Calculations on a 2D sheet of Sb4SSeTe4 (space group No. 6) (1 monolayer) with PBE+D3(BJ) yield an energy of cleavage of 0.46 J m-2. Calculations on a 2D sheet of SnGe2S3Se3 (space group No. 157) (2 monolayers) with PBE+D3(BJ) yield an energy of cleavage of 0.37 J m-2. Calculations on a 2D sheet of NbSn3S8 (space group No. 164) (2 monolayers) with vdW-DF-C09 (remark: doubtful: the cells may differ in a second way, such as a distortion that only some of them made, so their differences needn't come from the stated change) yield an energy of cleavage of 0.40 J m-2. With rev-vdW-DF2, we obtain for a sheet of β-GaS (space group P63/mmc) (2 layers) an energy of cleavage of 0.27 J m-2. Calculations on a 2D sheet of BN (boron nitride) (space group No. 187) (4 monolayers) with vdW-DF-cx yield an energy of cleavage of 0.43 J m-2. Calculations on a 2D sheet of YbGePI (space group No. 160) (2 monolayers) with rev-vdW-DF2 yield an energy of cleavage of 0.46 J m-2. Calculations on a 2D sheet of Bi4SeTe5 (space group No. 10) (2 monolayers) with PET-OMat-S+D3(BJ) (machine-learned potential) yield an energy of cleavage of 0.42 J m-2. Calculations on a 2D sheet of Sb2Se2Te (space group No. 166) (3 monolayers) with PBE+D4 yield an energy of cleavage of 0.42 J m-2. Calculations on a 2D sheet of W3S4Se2 (space group No. 8) (2 monolayers) with PET-OMAD-S+D3(BJ) (machine-learned potential) yield an energy of cleavage of 0.94 J m-2. With LDA, we obtain for a 2D sheet of CrOBr (chromium oxybromide) (space group No. 59) (2 monolayers) an energy of cleavage of 0.16 J m-2. Calculations on a 2D sheet of SbNbTe4 (space group No. 31) (2 monolayers) with PBE+D3(BJ) yield an energy of cleavage of 0.55 J m-2. Calculations on a 2D sheet of 1T-hafnium disulfide (1 monolayer) with MACE-MPA-0+D3(BJ) (machine-learned potential) yield an energy of cleavage of 0.38 J m-2. With r2SCAN+D3(BJ), we obtain for a 2D sheet of WMoS3Se (space group No. 8) (1 monolayer) an energy of cleavage of 0.45 J m-2. With rVV10, we obtain for a sheet of PbZnO2 (space group P4mm) (4 layers) an energy of cleavage of 0.66 J m-2. With r2SCAN+D3(BJ)-ATM, we obtain for a 2D sheet of NbMoSe4 (space group No. 51) (3 monolayers) an energy of cleavage of 0.36 J m-2. With rev-vdW-DF2, we obtain for a 2D sheet of PtZnO2 (space group No. 129) (1 monolayer) an energy of cleavage of 0.49 J m-2. Calculations on a sheet of SnBiSbS4 (space group R3m) (1 layer) with rev-vdW-DF2 (remark: doubtful: it includes the strain energy of another functional's geometry) yield an energy of cleavage of 0.30 J m-2. Calculations on a 2D sheet of gamma-indium monoselenide (space group No. 160) (3 monolayers) with PET-MAD-S 1.6+D3(BJ) (machine-learned potential) yield an energy of cleavage of 0.30 J m-2. Calculations on a sheet of Ti2N2ClBr (space group Pmm2) (3 layers) with MACE-MPA-0+D3(BJ) (machine-learned potential) yield an energy of cleavage of 0.33 J m-2. With PBE+D3(BJ), we obtain for a sheet of WMoS4 (space group Pmma) (3 layers) an energy of cleavage of 0.56 J m-2. With PBE+D3(BJ), we obtain for a 2D sheet of TiSSe (space group No. 156) (3 monolayers) an energy of cleavage of 0.56 J m-2. With PET-OMAD-S+D3(BJ) (machine-learned potential), we obtain for a 2D sheet of Sn5S7Se3 (space group No. 8) (2 monolayers) an energy of cleavage of 0.55 J m-2. Calculations on a sheet of SnSb2Te4 (space group R-3m) (2 layers) with rev-vdW-DF2 yield an energy of cleavage of 0.34 J m-2. Calculations on a 2D sheet of SnGeBi4Te8 (space group No. 8) (2 monolayers) with SevenNet-l3i5+D3(BJ) (machine-learned potential) yield an energy of cleavage of 0.48 J m-2. Calculations on a 2D sheet of InAlS3 (space group No. 8) (1 monolayer) with PBE+D3(BJ) yield an energy of cleavage of 0.31 J m-2. With PBE+D3(BJ), we obtain for a sheet of TiS3 (space group P21/m) (1 layer) an energy of cleavage of 0.46 J m-2. Calculations on a 2D sheet of beta-gallium selenide (space group No. 194) (2 monolayers) with PBE+D3(BJ) yield an energy of cleavage of 0.30 J m-2. Calculations on a 2D sheet of Sn2SSe (space group No. 26) (2 monolayers) with rev-vdW-DF2 yield an energy of cleavage of 0.50 J m-2. Calculations on a 2D sheet of AlBCO (space group No. 156) (2 monolayers) with rev-vdW-DF2 yield an energy of cleavage of 0.43 J m-2. Calculations on a 2D sheet of Cu2SO4 (copper(I) sulfate) (space group No. 70) (1 monolayer) with vdW-DF2 yield an energy of cleavage of 0.65 J m-2. With PBE+D3(BJ), we obtain for a 2D sheet of Bi2Sb2S3Te2Se (space group No. 8) (2 monolayers) an energy of cleavage of 0.48 J m-2. With PBEsol+D3(BJ), we obtain for a sheet of rhombohedral Bi2Se3 (space group R-3m) (2 layers) an energy of cleavage of 0.76 J m-2.